First-principles data

We ran r2SCAN+rVV10 with HSE06 band edges on Ba4Sb2O(001) on top of BaO(100) and found that its VBM of Ba4Sb2O relative to BaO is 2.58 eV and its CBM of Ba4Sb2O relative to BaO is 0.312 eV. When HfTe2(0001) deposited on cubic ZnS(110) is calculated with r2SCAN+rVV10 with HSE06 band edges (remark: this method failed a lab check: a barrier's change between two metals on one substrate), the φBn is 1.53 eV and the φBp is 1.87 eV.